Simulation summary

1. alpha-plumbous oxide (P4/nmm, no. 129), temperature: 300 K: r²SCAN+rVV10 median speed (heat carriers along the worst direction) 0.91 km/s, median lifetime (heat carriers along the worst direction) 34 ps
2. BaNb2O6 (P-31m): r2SCAN (remark: has imaginary modes) electronic permittivity 4.04, refractive index 2.01, birefringence 0.321, reflectance below the gap 0.113, electronic polarisability 16.9 Å³ per formula unit, highest polar longitudinal frequency 722 cm-1
3. MnBa2Te3 (Pnma, no. 62): r²SCAN+rVV10 and HSE06 electronic permittivity 6.07, ionic permittivity 5.23, refractive index 2.46, birefringence 0.020, reflectance below the gap 0.179, electronic polarisability 32.7 Å³ per formula unit
4. GaAg2SbS4 (Pmn21, no. 31): r2SCAN rms displacement along one axis at 0 K (Ag) 0.055 Å, rms displacement along one axis at 0 K (Ga) 0.045 Å, rms displacement along one axis at 0 K (Sb) 0.044 Å, rms displacement along one axis at 0 K (S) 0.055 Å